r2SCAN+rVV10 run on Si(100)-(2×1), with one Cl on each dimer atom, etch step Cl2(g) → Cl (on a further Si) + Cl (on a further Si and its neighbour Si), with the surface's Si-Si parted (the first reaction of Cl2 near the C-Si dimer bond of (*Si)2(*SiCl)CCl; C in place of the reacting Si atom), 1.18 nm² cell finished: change in outward dipole moment per cell from the initial surface to the transition state = -0.06 e Å, Hirshfeld partial charge on the reacting silicon in the transition state = 0.18 e, out-of-plane dipole change per cell with the reaction products still adsorbed (relative to the surface before reaction, positive outwards) = 0.03 e Å
r2SCAN+rVV10 run on hydrogen-passivated Si0.5Ge0.5(100)-2×1 surface with a single H bonded to every dimer atom, etch step (*Si)Ge(OH)3 + H2O(g) + H2O(g) → *SiH + Ge(OH)4(g) + H2O(g) (H2O breaking the last Ge-Si back bond, with a second H2O as the proton's relay; once the site has reacted with 2 H2O), initial d(Ge-O) = 1.78, 1.79, 1.80 Å and d(Ge-Si) = 2.40 Å at the reacting Ge, 2.40 Å bond broken, cell area 1.22 nm² (remark: may include the relief of strain in an etched pit; one random arrangement of the alloy) finished: change in outward dipole moment per cell after the reaction step and removal of any gaseous product, relative to the surface before the step = -0.04 e Å
r2SCAN+rVV10 run on α-cristobalite SiO2(101) slab with 4.9 single Si–OH groups per square nanometer of surface, reaction In-O-H* + AlMe3 → In-O-AlMe2* + CH4 (next cycle's ligand exchange; following O-H* + InMe3 → O-InMe2* + CH4 and then O-InMe2* + H2O → O-InMe(OH)* + CH4 and then O-InMe(OH)* + H2O → O-In(OH)2* + CH4; the grafted In is bonded to one O and one OH of the surface), 1.63 nm² surface cell (remark: the starting surface has a lower form) finished: change in outward dipole moment per cell from the pre-reaction to the post-reaction surface (any gaseous product removed) = -0.39 e Å
r2SCAN+rVV10 run on β-Si3N4 (0001) slab, Si-H coverage 6.0 nm⁻² and NH coverage 6.0 nm⁻², etch step (*N)2(*NH)SiH + HF(g) + NH3(g) → (*N)2(*NH)SiF + H2(g) + NH3(g) (HF replacing H, with NH3 as the proton's relay), 1.50 nm² supercell (remark: the saddle covers only part of the step) finished: change in outward dipole moment per cell from the initial surface to the transition state = 0.48 e Å
r2SCAN+rVV10 run on Ge(111) with a single hydrogen atom chemisorbed on each first-layer germanium atom, etch step (*Ge)2GeBr2 + HBr(g) → (*Ge)GeBr3 + *GeH (HBr breaking the Ge-Ge back bond; once the site has reacted with 1 HBr), 1.25 nm² supercell finished: change in outward dipole moment per cell from the initial surface to the transition state = -0.29 e Å, Hirshfeld partial charge on the reacting bromine in the transition state = -0.20 e, Hirshfeld partial charge on the reacting hydrogen in the transition state = -0.04 e, out-of-plane dipole change per cell with the reaction products still adsorbed (relative to the surface before reaction, positive outwards) = -0.14 e Å
r2SCAN+rVV10 run on bare α-Al2O3(1-102), etch step (*Cl)2(*O)2AlCl → the surface without it + AlCl3(g) (AlCl3 leaving; once the site has reacted with 3 HCl), 1.22 nm² cell (remark: the saddle covers only part of the step) finished: change in outward dipole moment per cell from the initial surface to the transition state = 0.05 e Å